We ran r2SCAN+DMFT at 600 K with no U on the anions, paramagnetic on strontium titanium oxide (Sr₃Ti₃O₈) (#65) (double counting: following, bands: r2scan, kelvin: 600, wavelength: 633) and found that its energy of the lowest-lying plasmon mode within DMFT (polarisation-averaged or polarised along the best-conducting direction) is 1.88 eV.